Calculated properties

Calculations on BaCd2Sb2 (Fmmm) with MACE-MPA-0 (machine-learned potential) yield a highest zone-center phonon frequency of the computed cell of 133.6 cm^-1. Calculations on MnP-type NiSi (biaxially strained by +2% in the (100) plane) with GFN1-xTB (tight binding) (remark: doubtful: it relaxed to a cell whose proportions differ from the given one's by over 8%) yield a ΔE vs. the undeformed cell of 3.380 meV/atom and a direction-averaged in-plane stress σip (positive for tension) of 1.292 GPa. With HSE06, we obtain for Sc2InBN4 (Pm) a density of 4.590 g/cm^3, a mean nearest-neighbour (NN) spacing of 1.850 Å, an a of 4.840 Å, a unit-cell edge length b of 3.481 Å, a c-axis lattice parameter of 5.834 Å and a β (conventional cell) of 91.45 °. Calculations on Al₉MoNb₂ (Fmmm, #69) with PBEsol yield a bulk modulus B of 138 GPa. With TM, we obtain for NbRbSe₄Tl₂ (I4̄2m, #121) a formation energy per atom of -0.76 eV atom⁻¹. With PET-MAD-S 1.6 (machine-learned potential), we obtain for GaIn₂N₃ (P3̄m1, #164) (at 15 GPa) a mean atomic volume of 10.8 Å^3/atom. With HSE03, we obtain for Ga₂LaZn (R3̄m, #166) a computed bandgap of 0.00 eV. Calculations on Ga₂MgN₄Pb (Pmm2, #25) with PET-MAD-S 1.6 (machine-learned potential) (remark: without LO-TO splitting) yield a highest optical phonon frequency at Γ of 670 cm^-1. Calculations on zinc-blende AsB (shear strain of +1.8% between the [110] and [001] directions) with r2SCAN yield a ΔE vs. the undeformed cell of 2.182 meV/atom and a shearing stress (τ) of 2.832 GPa. With BLYP, we obtain for LaAuCu2 (R3m) a DOS near EF (about ±0.2 eV) of 0.640 states/eV per atom and an average electron speed at the Fermi level of 4.309 10⁵ m/s. Calculations on Ba₂Br₂O₂Zn (C2/m, #12) with TPSS yield a computed bandgap of 3.94 eV. With SOGGA11, we obtain for AgCsF₅ (C2/m, #12) a DOS near EF (about ±0.2 eV) of 0.121 states/eV per atom. With EAM (force field), we obtain for L12 Pd₃Ti (Pm3̄m, #221) (remark: without LO-TO splitting) a highest optical phonon frequency at Γ of 249 cm^-1. With vdW-DF-cx, we obtain for HfMoO₆Ta₂ (R3, #146) a DOS near EF (about ±0.2 eV) of 0.683 states/eV per atom and a highest spin magnetic moment among all atomic sites of 0.000 μB. With r2SCAN, we obtain for Rh4SiP (R-3m) a DOS near EF (about ±0.2 eV) of 0.449 states/eV per atom, a direction-averaged ωp of 7.143 eV, a ħω_p,ab of 7.031 eV, an unscreened plasma frequency along c of 7.361 eV, a directionally averaged resistivity–mean free path product of 7.649 10⁻¹⁶ Ω m² and a basal-plane ρλ of 7.900 10⁻¹⁶ Ω m². Calculations on AlGaIn₃Sb₅ (Cm, #8) with r2SCAN yield a density of 5.342 g/cm^3, a mean nearest-neighbour (NN) spacing of 2.716 Å, an a of 14.99 Å, a unit-cell edge length b of 4.521 Å, a c-axis lattice parameter of 11.06 Å and a β (conventional cell) of 119.5 °. With PBEsol, we obtain for AlCu₂ScSe₄ (I4̄2m, #121) (remark: doubtful) a relative permittivity εr (electronic contribution, averaged over directions) of 8.764 and a directionally averaged long-wavelength refractive index of 2.960. With WC, we obtain for Mg4RhAg (P4/mmm) a DOS near EF (about ±0.2 eV) of 0.283 states/eV per atom. In experiments on Cu2CoGeSe4 (I-42m), the density is 5.57 g/cm³ (tetragonal, X-ray density). Calculations on Cu2CoGeSe4 (I-42m) with PBEsol yield a density of 5.806 g/cm^3, a mean nearest-neighbour (NN) spacing of 2.344 Å, an a of 5.473 Å, a c-axis lattice parameter of 10.97 Å and an average nearest-neighbor distance at the 4-coordinate Ge site of 2.457 Å. Calculations on Mo₃Se₂Te₆Ti (P3m1, #156) with optB88-vdW (remark: doubtful: it includes the strain energy of another functional's geometry) yield a formation energy per atom of -0.43 eV atom⁻¹. With r2SCAN, we obtain for Zn6S5Se (P3m1) a mean atomic volume of 20.1 Å^3/atom. Calculations on Cl₆K₃Sc (R3̄, #148) (+2.4% axial strain along [0001] at fixed cross-section) with HSE06 yield a computed bandgap of 5.82 eV. With DD-RSH-CAM, we obtain for Sr2Sn4Te5S (C2/m) a computed bandgap of 0.76 eV. Calculations on Ge₃In₂K₂O₁₂Si (P1, #1) with PBEsol yield a computed bandgap of 2.73 eV.